Simulation summary

compound & case & functional & remark & min. d(Hf–O), adsorbate Hf to surface O [Å] & min. d(O–Ti), adsorbate O to surface Ti [Å] & largest change in d(Hf–O) from the free to the adsorbed molecule [Å] & largest change in d(C–O) from the free to the adsorbed molecule [Å] \\
\hline
Hf(OEt)4 adsorbed on hydroxylated anatase TiO2(001), with 4.7 terminal OH per nm² & not dissociated, surface concentration 0.39E14 cm-2 & r2SCAN+rVV10 & the real surface's reconstruction is left out & 2.13 & 1.99 & 0.261 & 0.045 \\